* monoclinic NbW2S5Te (space group Cm), freestanding sheet, 1-layer: HSE06+D3(BJ) DOS within ~0.2 eV of E_F 0.237 states/eV per atom
* (100) tetragonal ScZrBi surface (space group P4/nmm), film thickness 10.6 Å: r2SCAN+SOC DOS within ~0.2 eV of E_F 1.032 states/eV per atom
* (010) orthorhombic BaCo2Ga5 surface (space group Immm), film thickness 17.2 Å: hybrid DFT (HSE06) DOS within ~0.2 eV of E_F 0.337 states/eV per atom
* Nb4GaC2P (space group P-6m2), (11-20) surface, 6.4 Å film: DFT (PBEsol) DOS within ~0.2 eV of E_F 0.675 states/eV per atom
* orthorhombic WPd3 (space group Pmmn): OFR2 DOS within ~0.2 eV of E_F 0.637 states/eV per atom
* CsCuF3 (space group P4/mbm): DFT (LDA) DOS within ~0.2 eV of E_F 0.231 states/eV per atom, maximum local spin moment 0.001 μB
* (100) monoclinic RuCo2Ni3Al6 surface (space group P2/m), film thickness 6.0 Å: BLYP DOS within ~0.2 eV of E_F 0.674 states/eV per atom, maximum local spin moment 0.005 μB
* (100) tetragonal NiTe surface (space group I4/m), film thickness 13.6 Å: DFT (PBEsol) DOS within ~0.2 eV of E_F 0.521 states/eV per atom
* (110) tetragonal Y3PdZn2 surface (space group P4/mmm), film thickness 7.5 Å: r2SCAN+SOC (remark: doubtful) DOS within ~0.2 eV of E_F 0.899 states/eV per atom
* Sc2InN (space group Cmcm), (001) surface, 9.0 Å film: r2SCAN+D3(BJ)-ATM DOS within ~0.2 eV of E_F 0.523 states/eV per atom
* (100) orthorhombic TiNiGeSi surface (space group Pmn2_1), film thickness 5.8 Å: MS1 DOS within ~0.2 eV of E_F 0.757 states/eV per atom
* (110) tetragonal Nb3Ni2 surface (space group I4/mmm), film thickness 6.8 Å: hybrid DFT (HSE06) DOS within ~0.2 eV of E_F 0.839 states/eV per atom